monoclinic SnZn4SiGe2P8 [Cm, #8] by PBEsol => formation energy -0.14 eV/atom
Ba2Sr2PBr5 [Immm] by r2SCAN => formation energy -2.31 eV/atom
monoclinic Zn4Hg2SSe5 [Cm, #8] by r2SCAN => formation energy -0.63 eV/atom
orthorhombic Cu4TiHf2Si4 [Immm, #71] by PET-OMAD-S (machine-learned potential) => formation energy -0.54 eV/atom